Crystal & Space group & Case & Functional & Result \\
\hline
V2Ru4ZnSi & P4/nmm, #129 & (100) biaxial strain, ε = +1.5% & r2SCAN & DOS near EF (about ±0.4 eV) 0.274 states/eV per atom; energy relative to the unstrained structure 8.134 meV per atom; half-trace of the in-plane stress tensor (compression negative) 6.469 GPa \\
NbMoAs4 & P2/m, #10 & - & OFR2 & DOS near EF (about ±0.4 eV) 0.362 states/eV per atom \\
Ti6O & P-31c, #163 & - & TM & DOS near EF (about ±0.4 eV) 0.807 states/eV per atom \\
ordered Ta0.5Nb0.5Ru2 & P-3m1, #164 & - & r2SCAN & DOS near EF (about ±0.4 eV) 0.957 states/eV per atom \\
Sc3CrN4 & P2/c, #13 & lattice fixed to that of Sc3MoN4 & r2SCAN & DOS near EF (about ±0.4 eV) 0.082 states/eV per atom; near-EF spin polarization 72.38 %; largest local spin magnetic moment μ_spin 2.802 Bohr magnetons \\
RhCoRu2Ni2 & Cm & at 8 GPa & PBEsol & DOS near EF (about ±0.4 eV) 1.399 states/eV per atom; near-EF spin polarization -6.47 %; largest local spin magnetic moment μ_spin 1.264 Bohr magnetons \\
Fe2Pd8Pt & C2/m & - & r2SCAN & DOS near EF (about ±0.4 eV) 0.762 states/eV per atom; near-EF spin polarization -37.48 %; largest local spin magnetic moment μ_spin 3.486 Bohr magnetons \\
ordered Sc3Sn0.5Ge0.5Te2 & C2/m, #12 & - & PBEsol & DOS near EF (about ±0.4 eV) 0.471 states/eV per atom \\
Zr2TiNi2Si3 & Cmc21, #36 & - & optPBE-vdW & DOS near EF (about ±0.4 eV) 0.601 states/eV per atom \\
PtAu3Cu2Al10 & Amm2, #38 & - & r2SCAN & DOS near EF (about ±0.4 eV) 0.296 states/eV per atom \\
Zr3NbMg2C2 & P3m1, #156 & ordered P3m1 structure with 17% unlike-atom pairs & HSE03 & DOS near EF (about ±0.4 eV) 0.598 states/eV per atom \\
C10H6Cl2AuI4N2 & P-1, #2 & - & LDA & DOS near EF (about ±0.4 eV) 0.112 states/eV per atom \\
ZrTaFe3Co & R3m, #160 & - & MS-PBEl & DOS near EF (about ±0.4 eV) 0.948 states/eV per atom; largest local spin magnetic moment μ_spin 1.762 Bohr magnetons \\
Cu5RuAl6 & Cmmm, #65 & - & WC & DOS near EF (about ±0.4 eV) 0.253 states/eV per atom \\
Ag3SbO4 & P-43n, #218 & - & PBEsol & DOS near EF (about ±0.4 eV) 0.397 states/eV per atom \\
HfTa2VS8 & P2/m, #10 & - & r2SCAN+D3(BJ) & DOS near EF (about ±0.4 eV) 0.353 states/eV per atom; near-EF spin polarization 40.83 %; largest local spin magnetic moment μ_spin 1.681 Bohr magnetons \\